Simulation summary

Sc4GeTe3 (Cmmm), (201) surface by DFT-r2SCAN → adsorption energy of intact H₂ (r²SCAN) -0.21 eV